Computed values

PBEsol run on BaCo2B2 (I4/mmm) finished: bulk elastic modulus = 106 GPa
PET-OMAD-S (machine-learned potential) run on As1 P2 Sr1 (P1̄, #2) finished: bulk elastic modulus = 46 GPa
PBEsol run on F6 Ni2 Sr1 (P3̄1m, #162) finished: bulk elastic modulus = 78 GPa
SevenNet-l3i5 (machine-learned potential) run on Co1 Ge4 Ni3 Pd4 (I4̄2m, #121) finished: bulk elastic modulus = 168 GPa
SevenNet-0 (machine-learned potential) run on Ca2 Cu1 Pd2 (Fdd2, #43) finished: bulk elastic modulus = 55 GPa
SOGGA run on Au1 C2 Na1 (P4/mmm, #123) finished: bulk elastic modulus = 53 GPa
HSE06 run on Ba2 I2 Mg1 S2 (I4/mmm, #139) finished: bulk elastic modulus = 32 GPa
rVV10 run on Se6 Ta1 Te2 W3 (Pmm2, #25) finished: bulk elastic modulus = 47 GPa
PET-OMAD-S (machine-learned potential) run on Mg6SiCTe2 (Fm-3m) finished: bulk elastic modulus = 58 GPa
PBEsol run on TaNbCN (P3m1) finished: bulk elastic modulus = 322 GPa
SevenNet-0 (machine-learned potential) run on Ce4 Cu4 O4 S1 Te3 (I4mm, #107) finished: bulk elastic modulus = 70 GPa
PBEsol run on Co1 P2 Sr1 V1 (I4̄m2, #119) finished: bulk elastic modulus = 85 GPa
PBEsol run on B2 Mo2 V1 (P4/mbm, #127) finished: bulk elastic modulus = 311 GPa
PET-MAD-S 1.6 (machine-learned potential) run on As2 Ga1 In4 N3 (C2/m, #12) finished: bulk elastic modulus = 88 GPa
PBEsol run on Mg1 Sr1 Zn1 (P6̄m2, #187) finished: bulk elastic modulus = 28 GPa
PBEsol run on In1 Se3 Y1 (P2₁/m, #11) finished: bulk elastic modulus = 25 GPa
r2SCAN run on In2 Rh3 Ti1 (P4/mmm, #123) finished: bulk elastic modulus = 177 GPa
PET-OMat-S (machine-learned potential) run on HfCoPt2 (I4/mmm) finished: bulk elastic modulus = 202 GPa
PBEsol run on Ga1 Sb2 Y6 (P6̄2m, #189) finished: bulk elastic modulus = 64 GPa
MACE-MPA-0 (machine-learned potential) run on Ba3PbTi2Nb2O12 (I4mm) finished: bulk elastic modulus = 141 GPa
PET-MAD-S 1.6 (machine-learned potential) run on Ga1 Hf4 Si1 (I422, #97) finished: bulk elastic modulus = 113 GPa
PBEsol run on K4 O4 Th1 (C2/m, #12) finished: bulk elastic modulus = 31 GPa
PBEsol run on As1 P3 (R3, #146) finished: bulk elastic modulus = 42 GPa
HSE06 run on C1 N1 Nb2 Ru2 (Imma, #74) finished: bulk elastic modulus = 313 GPa
PBEsol run on Al2 S2 Se1 (I4₁md, #109) finished: bulk elastic modulus = 29 GPa
MACE-MPA-0 (machine-learned potential) run on lutetium oxyselenide (P6₃/mmc, #194) finished: bulk elastic modulus = 120 GPa
PET-OMat-S (machine-learned potential) run on SrIr2As2 (I4/mmm) finished: bulk elastic modulus = 85 GPa
PBEsol run on Sb2 Se1 Y3 (P3̄m1, #164) finished: bulk elastic modulus = 71 GPa
SevenNet-l3i5 (machine-learned potential) run on F6 Sn1 Sr1 (Fm3̄m, #225) finished: bulk elastic modulus = 46 GPa
PBEsol run on Ca1 In1 N1 Sr1 (Cmcm, #63) finished: bulk elastic modulus = 42 GPa
HSE06 run on N7 Ta3 W4 (P6̄m2, #187) finished: bulk elastic modulus = 397 GPa
BLYP run on ZrSnSiGeO8 (I-4m2) finished: bulk elastic modulus = 153 GPa